O vacancy in the interfacial region between HfO2 and the Ga-terminated GaAs(001) substrate, 2.3 Å into the amorphous HfO2 from interface 2, the lower cation-terminated (001) face of GaAs against HfO2, at a site bonded to 3 Hf
functional: r²SCAN
remark: one site in one model; one charge is only metastable; the defect moves or rebonds away from this site; not converged with the cell's size; a charge may be bound only by the small cell; a lower structure may be missing; the same calculation in HSE06 missed its lab check
defect transition level (+2/+1) above E_V of GaAs: 3.13 eV

W(110) at a terrace loading of 0.9 F/nm², etch step *WO2F + *F → WO2F2(g) (the W is an adatom, and takes F from the terrace), 1.13 nm² surface cell
functional: r2SCAN+rVV10
remark: not checked against measurements
ΔE_rxn before desorption of the products: -0.02 eV
energy change on desorption of the gaseous product: 4.39 eV

monoclinic hafnia, Ti-Li pair (Ti_Hf–Li_i), spin magnetic moments of 1 and 0 μB in charge states +2 and +1, respectively
functional: r²SCAN
remark: the same atoms are lower as another defect; one charge would lose its carrier to a band; the host also self-traps holes; from an extrapolated curve; such barriers missed their lab check, and real ones can be far lower
hole capture barrier E_b (classical, CCD, initial charge state q = +1): 0.40 eV
non-radiative hole-capture barrier by Marcus theory, starting from charge state +1: 0.41 eV

beta-gallium(III) oxide [No. 12], N-vacancy pair (N_O–v_Ga), 4 O around the Ga site (mean 1.84 Å) and 3 Ga around the O site (mean 1.87 Å), M = 1 μ_B for charge -1, 0 μ_B for charge -2, charge -2 in its metastable form
functional: HSE
remark: one charge is never the lowest (negative U); such barriers missed their lab check, and real ones can be far lower
classical e⁻ capture barrier (CCD curve crossing, q_initial = -1): 0.31 eV
Marcus activation energy for electron capture by the defect in charge state -1: 0.27 eV

InGaZnO4 [P2/m], Zn on Ga's site next to a vacancy of Ga, with its cations ordered, net spin 1 μB at charge -1 and 0 μB at charge -2
functional: HSE
remark: one charge is never the lowest (negative U); the spin is unsure; the pair isn't bound at some charges; one vibration describes it poorly; such barriers missed their lab check, and real ones can be far lower
classical e⁻ capture barrier (CCD curve crossing, q_initial = -1): 0.13 eV
Marcus activation energy for electron capture by the defect in charge state -1: 0.10 eV
non-radiative hole-capture barrier by Marcus theory, starting from charge state -2: 0.08 eV

a-InGaZnO (In:Ga:Zn = 3:2:1), O atom (of those within 4 Å) whose 1s level changes most at an O vacancy (charge 0)
functional: LAK with a full core hole on r2SCAN geometries
remark: such values missed their lab check; a learned potential made the glass; some sites may ionize in a larger cell; some sites aren't minima in HSE06; some sites include a lasting rearrangement of the glass
mean O K-edge absorption onset over 32 sites (cross-section threshold 0.25 Mb, 1 eV broadening, calibrated to the measured ZnO peak): 531.63 eV
minimum O K-edge absorption onset over 32 sites (cross-section threshold 0.25 Mb, 1 eV broadening, calibrated to the measured ZnO peak): 530.18 eV
O K-edge onset (σ = 0.25 Mb, 1 eV broadening, calibrated to expt. ZnO peak, max. of 32 sites): 532.87 eV
standard deviation (1σ) of the O K-edge absorption onset over 32 sites: 0.61 eV
O K-edge absorption onset averaged over the 7 sites bonded to 2 In and 1 Ga (0.25 Mb threshold, 1 eV broadening, calibrated to the measured ZnO peak): 531.66 eV
⟨E_onset⟩ of the O K edge (mean of 3 sites coordinated to 3 In, σ_abs = 0.25 Mb, broadening 1 eV, aligned to exp. ZnO peak): 530.83 eV

bare Pd(111) surface, surface Pd atom (bonded to 9 Pd, and to Co of the adsorbate; 0.1 Å above the adsorbate-free surface's top heavy atom; one of 2 alike) beside the adsorbed product of the step CoCp(CO)2 → Co(C5H5)(CO)* + CO*, coverage 0.95 × 10¹⁴ cm⁻²
functional: r2SCAN ΔSCF on r2SCAN+rVV10 geometries
remark: its lab check passed, but had no case like this; may be in another magnetic state; the product may have lower forms
BE(Pd 3d5/2) relative to the Fermi edge with single-line experimental calibration: 335.20 eV
ΔBE(Pd 3d5/2) vs. the substrate peak: 0.11 eV
initial-state component of the Pd 3d5/2 binding energy shift with respect to the substrate line: -0.10 eV
Pd 3d5/2 XPS shift due to final-state effects, measured from the substrate's own peak: 0.21 eV

an O vacancy near the interface of monoclinic ZrO2(001) on amorphous SiO2, 5.9 Å into the monoclinic ZrO2 from interface 2, at a site bonded to 3 Zr
functional: HISS
remark: one site in one model; the same calculation in HSE06 missed its lab check
effective Hubbard correlation energy U of the defect at charge +1: 0.43 eV
effective Hubbard correlation energy U of the defect at charge 0: 1.01 eV
effective Hubbard correlation energy U of the defect at charge -1: 0.22 eV

strontium and titanium co-doped GaN, hexagonal BN-like polymorph with planarity enforced, 25% and 25% of cation sites respectively, zero pressure, one Ga24Sr12Ti12N48 SQS
functional: r²SCAN
remark: not checked against measurements
relative energy (wurtzite phase = 0): 275.9 meV per formula unit

clean platinum (111) surface, ordered monolayer of the carboxylic acid C19H38O2 (R-COOH → RCOO* + ½ H2, R = octadecyl), grafting density 3.75 molecules/nm², 1 per simulation cell
functional: rev-vdW-DF2
number of gauche defects in the chains: 0 per cell
mean number of surface anchoring bonds: 2 per molecule
average O–Pt bond length (molecule–surface): 2.12 angstrom

saddle point of the gas-phase HfCl4 + CH3C(O)OH → Hf(CH3C(O)O)Cl3 + HCl protolysis step, S = 0 pathway
functional: ωB97X-D3(BJ)
Hf···Cl separation in the bond undergoing cleavage: 2.65 angstrom
Mayer bond order for the Hf-Cl bond being cleaved: 0.49
H···O separation in the bond undergoing cleavage: 1.30 angstrom
Mayer bond order for the H-O bond being cleaved: 0.31
length of the forming Hf–O bond: 2.23 angstrom
Mayer bond order of the developing hafnium–oxygen bond: 0.80

gaseous ZnMe, name: methylzinc
functional: binary-encounter-Bethe (BEB) theory on G0W0 levels//ωB97X-D3(BJ)
remark: not checked against measurements
electron collisional ionisation rate coefficient in a Maxwellian plasma with kT_e = 2 eV: 5.4e-16 m³/s
electron collisional ionisation rate coefficient in a Maxwellian plasma with kT_e = 3 eV: 2.8e-15 m³/s
electron collisional ionisation rate coefficient in a Maxwellian plasma with kT_e = 5 eV: 1.3e-14 m³/s
electron collisional ionisation rate coefficient in a Maxwellian plasma with kT_e = 10 eV: 5.6e-14 m³/s

AlN(0001), with three F for every four top Al atoms, surface F atom (bonded to Al; level with the adsorbate-free surface's top heavy atom; one of 2 alike) beside reacted SiH2Cl2 (split into ClH2Si (on Al and F) and Cl (on Al)), coverage 1.00 per nm²
functional: HSE06 ΔSCF on r2SCAN+rVV10 geometries
remark: its lab check passed, but had no case like this; the slab has an unscreened polarization field; the slab's own field lowers the top's lines by roughly 0.55 eV against the substrate's; other products may be lower
F 1s core-level binding energy (CLBE, from the surface's pre-adsorption vacuum level, aligned to one measured peak): 690.09 eV

4H-SiC [P63mc], P on Si's site next to Sc on Si's site, 4H polytype, charge +1, spin 1/2, on the quasi-cubic site of Si and the quasi-cubic site of Si, about C1 symmetry, nucleus: C with 4 Si at 1.87 to 1.90 Å, 2.81 Å from the atom with the most spin
functional: HSE
principal ¹³C hyperfine coupling constant of smallest magnitude: 4.97 MHz
principal ¹³C hyperfine coupling constant of intermediate magnitude: 5.15 MHz
largest-magnitude principal value of the ¹³C hyperfine tensor: 26.5 MHz
core spin-polarisation contribution to the ¹³C Fermi contact term: -7.73 MHz

reaction AlH3(N(CH3)3)* → AlH3* + N(CH3)3* on Al/Ir-terminated IrAl(110) precovered with 2.9 CH2CHCH2 per nm², surface cell area 1.02 nm²
functional: RPBE//rev-vdW-DF2
remark: the barrier may be far too high, as the path may not begin at the reactant's lowest pose; only an estimate, as no saddle converged
transition-state level on the energy profile, with the gas-phase reactant as zero: -1.41 eV
E_TS(covered) − E_TS(clean), both relative to the gas phase: 0.63 eV

P diffusion along the coincidence interface of Cu(111) with bcc Ta(110), near-coincidence match 14:10, rotated through 10.2°, Ta layer strained in plane by 3.1% and -2.7%
functional: r²SCAN
remark: this method missed its lab check; an idealized interface
solute segregation energy from the preferred site in bulk copper (negative for binding): -0.80 eV

amorphous indium gallium oxide with an atomic In:Ga ratio of 1:2, O atom (neighbours Ga at 1.86 Å (which has 5 O), Ga at 1.90 Å (5 O), In at 2.09 Å (5 O)), non-defective cell, melt-quench realization 8, spectrum broadened by 1 eV, photon energies calibrated using the experimental ZnO peak
functional: LAK with a full core hole on r2SCAN geometries
remark: not checked against measurements; a learned potential made the glass
O K-edge absorption cross section at the 1st of 5 peaks: 1.11 Mb
peak absorption cross section at the oxygen K edge (2nd peak out of 5): 0.80 Mb
σ_peak (O K-edge XAS, peak 3 of 5): 0.70 Mb
absolute height of the 4th of 5 oxygen K-edge XAS peaks: 0.46 Mb
absolute height of the 5th of 5 oxygen K-edge XAS peaks: 0.50 Mb

one Zr atom on suspended single-layer 1H-WS2 with one O substituting for S on the upper side
functional: RPBE on r2SCAN+rVV10 geometries
remark: not checked against measurements; assumes that the spin changes freely
top-to-bottom penetration barrier (E_b) from the as-landed adsorbed state: 4.00 eV
E_a for penetration of the sheet from below, from the landing site: 3.03 eV

wurtzite AlN with Ga on 12.5% of the cation sites and Gd on 12.5% of the cation sites, stress-free, one quasi-random Al36Ga6Gd6N48 cell, lowest unconstrained path found for polarization reversal in 48 formula units
functional: HSE06 on r2SCAN+rVV10 geometries
remark: not checked against measurements
switching barrier E_b: 62.7 meV per formula unit

Pt(CO) on the Si-terminated PtSi(011) surface (axes b < a < c) with a precoverage of 12.7 Pt per nm², surface cell area 1.58 nm²
functional: rev-vdW-DF2
remark: the surface itself rearranges; the layer rearranges into a lower form than its reference; the layer is metastable
shortest Pt–Si bond length between adsorbate and surface: 2.48 angstrom
shortest Pt-Pt bond length at the adsorbate/surface interface: 2.64 angstrom
d_Pt–C of the adsorbed species: 1.86 angstrom
d_C–O of the adsorbed species: 1.15 angstrom

P6_3mc ZnO with a substitutional Lu_Zn concentration of 5.9×10²⁰ cm⁻³ (1.39% of Zn sites), host at its undoped r2SCAN lattice constants, with an ordered array of neutral impurities
functional: r²SCAN
remark: not checked against measurements
average relative change in lattice parameter for an unconstrained cell: 0.204 %
c-axis lattice strain upon cell relaxation: 0.099 %
strain normal to the c axis if the cell were allowed to relax: 0.257 %
fractional lattice constant change divided by dopant number density: 3.47 Å^3
calculated shift in band-gap energy when only the dopants' lattice strain is included: -0.007 eV

interstitially incorporated N2 molecule in amorphous indium-gallium oxide (In:Ga molar ratio of 1:1), averaged over sites neighbouring voids
functional: HSE
remark: a learned potential made the glass; not checked against measurements; a lower hop is often missed; one hop doesn't show how mobile it is
lowest single-hop migration barrier of N2 in charge state 0: 2.07 eV

hydrogen-terminated silicon (100)-(2×1) with one hydrogen atom at each end of every dimer, band of the symmetric C-H stretch of CH3 bonded to O (3 modes per cell) at the reacting site after the step Si-H* + Hf(OMe)4 → Si-Hf(OMe)3* + MeOH, cell area 1.2 nm²
functional: GGA-PBEsol
remark: the product may have lower forms
intensity-weighted harmonic frequency ΣI_iω_i/ΣI_i: 2908 cm⁻¹

OH-terminated α-cristobalite SiO2(101) with 4.9 single Si-OH groups per nm², band of the Si-O stretch of OH bonded to Si (mixed with the motion of the slab's own bonds; bend of OH bonded to Si; the lower in wavenumber of 2 such; 2 modes per cell) at the reacting site after the step Mg-O-H* + HfCl4 → Mg-O-HfCl3* + HCl (earlier: MgCp2 binds at O-H and loses Cp as CpH, then H2O replaces the grafted group's Cp with OH, releasing CpH), cell area 1.6 nm²
functional: GGA-PBEsol
remark: such values missed their lab check in r2SCAN+rVV10; the product may have lower forms
intensity-weighted harmonic frequency ΣI_iω_i/ΣI_i: 908 cm⁻¹